r2SCAN and r2SCAN+rVV10 run on ordered In0.875Al0.125As (F-43m) finished: static permittivity = 14.7
r2SCAN and r2SCAN+rVV10 run on Ga2Te5 (Cc) finished: refractive indices for light polarised (along b) = 3.160, refractive indices for light polarised (along c) = 3.374, refractive indices for light polarised (along a) = 4.210
r2SCAN+U run on Cu2NiMn3O8 (R-3m), at 300 K finished: frequency below which heat is carried (50%) = 70 cm-1, frequency below which heat is carried (90%) = 204 cm-1
r2SCAN+rVV10 and r2SCAN run on Ca4Sb2Te (I-42d) finished: elastic constant (C11) = 88.2 GPa, elastic constant (C12) = 20.8 GPa, elastic constant (C13) = 19.8 GPa, elastic constant (C33) = 84.9 GPa, elastic constant (C44) = 22.6 GPa, elastic constant (C66) = 23.9 GPa
r²SCAN run on Ca5N2S2 (C2/m), at 600 K finished: lattice thermal conductivity within one 100 nm grain (a) = 1.8 W/(m K), lattice thermal conductivity within one 100 nm grain (b) = 2.0 W/(m K), lattice thermal conductivity within one 100 nm grain (c) = 1.7 W/(m K)
r²SCAN run on Bi2ClDyO4 (P4/mmm), at a temperature of 300 K finished: lattice thermal conductivity = 6.7 W/(m K), isotopically pure lattice thermal conductivity = 6.7 W/(m K), lattice thermal conductivity in 100 nm grains = 4.9 W/(m K), lattice thermal diffusivity = 3.2 mm²/s, isochoric heat capacity = 2.12 MJ/(m³ K), heat capacity weighted anharmonic linewidth percent of frequency = 2.7
r2SCAN+U and HSE06 run on Pmnb Li2MnO4Si finished: strongest infrared line = 889 cm-1, strongest infrared line's intensity = 885 km/mol, total infrared intensity = 4473 km/mol, highest polar longitudinal frequency = 1009 cm-1
r2SCAN+U and HSE06 run on CrGeMoO6 (P4_2nm) finished: static permittivity = 19.4